| crystal | case | functional | remark | result |
|---|---|---|---|---|
| bare α-quartz SiO$_2$(0001), dangling bonds closed as Si–O–Si bridges | etch step (*O)SiF3 + HCl(g) → *OH + SiClF3(g) (HCl breaking the last Si-O back bond; once the site has reacted with 3 HF), 1.44 nm² cell | transition-state theory on rev-vdW-DF2//r2SCAN+rVV10 | r2SCAN+rVV10 missed its lab check on barriers | log10 of the elementary-step rate per free surface site in s⁻¹ from the gas at p = 1 Torr and T = 25 °C -15.3; log10 of the elementary-step rate per free surface site in s⁻¹ from the gas at p = 1 Torr and T = 250 °C -7.9; log10 of the elementary-step rate per free surface site in s⁻¹ from the gas at p = 1 Torr and T = 600 °C -3.8; log₁₀[k(25 °C)/s⁻¹] for reaction from the adsorbed complex -9.5; log₁₀[k(250 °C)/s⁻¹] for reaction from the adsorbed complex -0.8 |
| Ge(100)-(2×1), with one H on each dimer atom | reaction Ge-H* + WF6 → Ge-F* + WHF5 (ligand's swap with surface hydrogen), 1.28 nm² cell | transition-state theory on HSE06-D3(BJ)//r2SCAN+rVV10 with a ωB97M-V cluster correction | not checked against measurements; a higher saddle may lie on the way; the products lie above the transition state | common logarithm of the barrier-crossing frequency per free site, in s⁻¹, from the gas at 1 Torr and 100 °C -8.7; common logarithm of the barrier-crossing frequency per free site, in s⁻¹, from the gas at 1 Torr and 200 °C -6.6; common logarithm of the barrier-crossing frequency per free site, in s⁻¹, from the gas at 1 Torr and 300 °C -5.2; common logarithm of the barrier-crossing frequency per free site, in s⁻¹, from the gas at 1 Torr and 400 °C -4.2; lg(k/s⁻¹), adsorbed state → TS, at 100 °C -2.7; lg(k/s⁻¹), adsorbed state → TS, at 200 °C 0.3 |
| β-Si$_3$N$_4$(0001) with a mixed termination of 6.0 NH$_2$ nm⁻² and 6.0 NH nm⁻² | etch step (*N)2(*NH)SiCl + Cl2(g) → (*N)(*NH)SiCl2 + *NCl (Cl2 breaking the Si-N back bond (to *N)), 1.50 nm² cell | transition-state theory on rev-vdW-DF2//r2SCAN+rVV10 | r2SCAN+rVV10 missed its lab check on barriers; a lower path may exist | log10 of the elementary-step rate per free surface site in s⁻¹ from the gas at p = 1 Torr and T = 250 °C -26.6; log10 of the elementary-step rate per free surface site in s⁻¹ from the gas at p = 1 Torr and T = 600 °C -15.2; log₁₀[k(25 °C)/s⁻¹] for reaction from the adsorbed complex -49.2; log₁₀[k(250 °C)/s⁻¹] for reaction from the adsorbed complex -22.9; log₁₀[k(600 °C)/s⁻¹] for reaction from the adsorbed complex -8.9 |
| fluorine-terminated silicon (110) with one Si-F bond per top-layer atom | etch step F2(g) → F (on the site's own Si and its neighbour Si) + F (on the site's own Si), with the surface's Si-Si parted (the first reaction of F2 near the Si-Si back bond of (*Si)(*SiF)SiF2; once the site has reacted with 1 F2), 1.25 nm² cell | transition-state theory on HSE06-D3(BJ)//r2SCAN+rVV10 with a ωB97M-V cluster correction | r2SCAN+rVV10 missed its lab check on barriers; another bond may react more easily | log10 of the elementary-step rate per free surface site in s⁻¹ from the gas at p = 1 Torr and T = 25 °C 1.0; log10 of the elementary-step rate per free surface site in s⁻¹ from the gas at p = 1 Torr and T = 250 °C 2.0; log10 of the elementary-step rate per free surface site in s⁻¹ from the gas at p = 1 Torr and T = 600 °C 2.8; log₁₀[k(25 °C)/s⁻¹] for reaction from the adsorbed complex 8.7 |